Computed values

Q: What does PBEsol give for a neutral Si vacancy (site 2 of 2) in SnSi4Ge5 (Cm) (30-atom cell, from the pure elements) (remark: doubtful)?
A: The formation energy is 2.28 eV.

Q: What does r2SCAN give for a neutral Al-on-Cu antisite (Al_Cu) in fluorite-type Al2Cu (24-site supercell, μ_Al at the Al-rich limit)?
A: The formation energy is 0.67 eV.

Q: What does PET-OMAD-S (machine-learned potential) give for the neutral N self-interstitial (N_i) in Ta6CN2 (P312) (27-atom host supercell, chemical potentials taken from the elemental phases)?
A: The formation energy is -1.29 eV.

Q: What does PBEsol give for a neutral C vacancy defect (Vac_C) (site 2 of 2) in Nb2CN (Imma) (32-atom host supercell, chemical potentials taken from the elemental phases)?
A: The formation energy is -0.02 eV.

Q: What does PET-MAD-S 1.6 (machine-learned potential) give for a neutral Zr vacancy defect (Vac_Zr) in B1 ZrN (32-site supercell, μ_Zr at the Zr-rich limit)?
A: The formation energy is 2.92 eV.

Task: estimate the SCAN result for a neutral Nb vacancy defect (Vac_Nb) (site 3 of 5) in TaNb5C2N4 (P1) (24-atom host supercell, chemical potentials taken from the elemental phases) (remark: doubtful: it includes the strain energy of another functional's geometry).
Answer: formation energy 2.65 eV

Q: What does LDA give for a neutral N vacancy (site 5 of 8) in SnGe3Si2N8 (Pm) (28-atom cell, from the pure elements)?
A: The formation energy is 5.57 eV.

Q: What does PBE give for a neutral Mg vacancy defect (Vac_Mg) in chalcopyrite MgSiN2 (32-atom host supercell, chemical potentials taken from the elemental phases) (remark: doubtful: it includes the strain energy of another functional's geometry)?
A: The formation energy is 5.64 eV.

Task: estimate the SevenNet-l3i5 (machine-learned potential) result for a neutral single vacancy (Vac_Se) in Se (P3121) (27-atom host supercell, chemical potentials taken from the elemental phases) (remark: doubtful: it includes the strain energy of another functional's geometry).
Answer: formation energy 0.63 eV

Task: estimate the PET-OMat-S (machine-learned potential) result for a neutral Sb vacancy defect (Vac_Sb) (site 2 of 2) in GeSb2Se2Te2 (R3m) (28-atom host supercell, chemical potentials taken from the elemental phases) (remark: doubtful: it includes the strain energy of another functional's geometry).
Answer: formation energy 0.67 eV

Q: What does r2SCAN give for a neutral W vacancy in TaWMo (I4mm) (27-atom cell, from the pure elements)?
A: The formation energy is 4.14 eV.

Q: What does PBEsol give for a neutral In vacancy defect (Vac_In) (site 2 of 2) in Ni6In2BiSb (P2) (30-atom host supercell, chemical potentials taken from the elemental phases)?
A: The formation energy is 2.81 eV.

Task: estimate the PBE+D3(BJ) result for a neutral Sn vacancy defect (Vac_Sn) in SnPtSSe3 (P3m1) (24-atom host supercell, chemical potentials taken from the elemental phases).
Answer: formation energy 3.92 eV

Task: estimate the LDA result for a neutral Mo vacancy defect (Vac_Mo) in molybdenite (MoS2) (P63/mmc) (24-site supercell, μ_S at the S-rich limit) (remark: doubtful: it includes the strain energy of another functional's geometry).
Answer: formation energy 3.84 eV

Q: What does r2SCAN+SOC give for the neutral Zr self-interstitial (Zr_i) in ZrS2 (P21/c) (24-site supercell, μ_S at the S-rich limit) (remark: doubtful: it includes the strain energy of another functional's geometry)?
A: The formation energy is 4.47 eV.

Q: What does PET-MAD-S 1.6 (machine-learned potential) give for a neutral Mg vacancy defect (Vac_Mg) in MgCuO2 (I41/amd) (32-atom host supercell, chemical potentials taken from the elemental phases)?
A: The formation energy is 6.98 eV.

Task: estimate the LDA result for a neutral Si vacancy defect (Vac_Si) in fluorite-type CoSi2 (24-site supercell, μ_Si at the Si-rich limit).
Answer: formation energy 2.88 eV

Q: What does PBEsol give for a neutral Pb vacancy defect (Vac_Pb) (6-fold site) in Pb3ZrTi2O9 (Pm) (30-atom host supercell, chemical potentials taken from the elemental phases)?
A: The formation energy is 3.76 eV.

Task: estimate the r2SCAN result for a neutral C vacancy defect (Vac_C) in cubic NbC (32-site supercell, μ_Nb at the Nb-rich limit).
Answer: formation energy -0.98 eV

Q: What does PBE give for a neutral As vacancy defect (Vac_As) in ordered AlP0.8As0.2 (I-4) (40-atom host supercell, chemical potentials taken from the elemental phases)?
A: The formation energy is 4.23 eV.

Q: What does PBE+D3(BJ) give for a neutral Se vacancy defect (Vac_Se) (site 2 of 3) in WMoSe3Te (P3m1) (24-atom host supercell, chemical potentials taken from the elemental phases)?
A: The formation energy is 3.47 eV.

Task: estimate the PBEsol result for a neutral H interstitial in MgCdZnS3 (P3m1) (24-atom cell, from the pure elements).
Answer: formation energy 1.92 eV

Task: estimate the r2SCAN+rVV10 result for a neutral Se vacancy defect (Vac_Se) in 2H-WSe2 (P63/mmc) (24-site supercell, μ_W at the W-rich limit) (remark: doubtful: it includes the strain energy of another functional's geometry).
Answer: formation energy 2.30 eV

Task: estimate the WC result for a neutral Al interstitial in In2GaAl2P5 (Cm) (30-atom cell, from the pure elements) (remark: doubtful: it includes the strain energy of another functional's geometry).
Answer: formation energy 2.52 eV

Task: estimate the r2SCAN result for a neutral Si-on-As antisite (Si_As) in chalcopyrite MgSiAs2 (I-42d) (32-atom host supercell, chemical potentials taken from the elemental phases) (remark: doubtful: it includes the strain energy of another functional's geometry).
Answer: formation energy 1.97 eV

Q: What does RPBE give for a neutral Cu vacancy (site 2 of 2) in MgCu2SnTe4 (I-4) (32-atom cell, from the pure elements) (remark: doubtful: it includes the strain energy of another functional's geometry)?
A: The formation energy is 0.37 eV.

Q: What does PET-OMAD-S (machine-learned potential) give for a neutral Ir-on-Li antisite (Ir_Li) in LiIrGa2 (I4/mmm) (+1.5% biaxial (001) strain, 32-atom supercell, elemental reference states)?
A: The formation energy is 0.14 eV.

Q: What does PBE+D3(BJ) give for a neutral H interstitial in ZrTe2 (P-3m1) (under -0.75% of biaxial strain in the (0001) plane, 27-atom cell, Zr-rich)?
A: The formation energy is 0.36 eV.

Q: What does LDA give for a neutral Ge vacancy (4-fold site) in γ-Ge3N4 (Fd-3m) (28-atom cell, Ge-rich) (remark: doubtful: it includes the strain energy of another functional's geometry)?
A: The formation energy is 8.64 eV.

Q: What does PET-OMat-S (machine-learned potential) give for a neutral Co vacancy (next to 6 Co, 3 Ge and 4 Si) in Co2GeSi (P21) (32-atom cell, from the pure elements)?
A: The formation energy is 1.09 eV.

Task: estimate the PET-OMat-S (machine-learned potential) result for a neutral In vacancy defect (Vac_In) in ordered In0.5Al0.5Sb (P3m1) (36-atom host supercell, chemical potentials taken from the elemental phases).
Answer: formation energy 2.05 eV

Q: What does PBEsol give for a neutral Ge vacancy (site 2 of 5) in Si2Ge5C (P3m1) (32-atom cell, from the pure elements)?
A: The formation energy is 1.48 eV.